- tetragonal ZrVRu2 [P4/mmm]: AM05 (remark: doubtful: it includes the strain energy of another functional's geometry) mixing energy relative to VRu and ZrRu in the Pm-3m structure 114.6 meV/atom